magnesium beryllium arsenide MgBeAs₂ [C2/m]; r2SCAN; enthalpy of formation -0.31 eV/atom
RbSO₄F [P-1]; r2SCAN+rVV10; εs 4.7